Simulation summary

Task: estimate the r2SCAN result for a scandium substitutional on titanium in hexagonal titanium diboride (1 of 8 replaced).
Answer: unit-cell parameter a 3.040 angstrom, cell parameter along the c axis 3.266 angstrom, average nearest-neighbor distance at the 12-coordinate dopant site 2.420 angstrom and atomic volume change ΔΩ/Ω0 2.014 %

Task: estimate the SevenNet-l3i5 (machine-learned potential) result for the (11-20) surface plane of InAlO3 (No. 161) (10.3 Å slab).
Answer: specific surface energy 1.19 J m⁻²

Task: estimate the PBE+D3(BJ) result for arsenic on a lattice site in trigonal tellurium (No. 152) (1 of 27 replaced).
Answer: average nearest-neighbor distance at the 2-coordinate dopant site 2.710 angstrom

Task: estimate the SevenNet-0 (machine-learned potential) result for a cerium substitutional on silicon (site 2 of 2) in ordered Ge0.5Si2.5N4 (No. 82) (1 of 10 replaced).
Answer: energy of substitution 0.04 eV

Q: What does LDA give for the neutral cadmium vacancy in MgCdSSe (No. 156) (36-site supercell) (remark: doubtful: the moment doesn't fit the electron count, so bands are partly filled on this k-mesh)?
A: The net magnetic moment of the simulation cell (spin only) is 0.929 μB and the largest atomic spin magnetic moment is 0.178 μB.

Q: What does PBE0@PBE give for an isolated sheet of ordered HfS0.5Se1.5 (No. 6) (2-layer-thick film)?
A: The E_vac − E_VBM is 6.46 eV.

Task: estimate the r2SCAN+rVV10 result for Br substituting for Te in PtTe2 (P-3m1) (1 in 18).
Answer: mean density of states in a window of roughly ±0.4 eV centred on EF 0.363 states/eV per atom

Task: estimate the PBE+D3(BJ) result for a chlorine substitutional on selenium (site 1 of 5) in ordered WS0.75Se1.25 (No. 156) (6.67% Cl doping).
Answer: unit-cell parameter a 3.218 angstrom, cell parameter along the c axis 25.13 angstrom, average nearest-neighbor distance at the 3-coordinate dopant site 2.495 angstrom and atomic volume change ΔΩ/Ω0 -0.677 %

Q: What does LDA give for NiAs-type ScTe (P63/mmc) (under +1% of biaxial strain in the (0001) plane)?
A: The mean density of states in a window of roughly ±0.4 eV centred on EF is 0.769 states/eV per atom.

Task: estimate the revPBE result for Ag6InSn (P4/mmm).
Answer: computed energy gap 0.00 eV

Q: What does rev-vdW-DF2 give for Cu3TaSe2S2 (No. 35) (remark: doubtful: it includes the strain energy of another functional's geometry)?
A: The formation enthalpy is -0.61 eV/atom.

Q: What does PBE give for the (100) surface plane of Pb2CdAs2 (No. 36) (9.0 Å slab)?
A: The E_vac − E_VBM is 4.30 eV.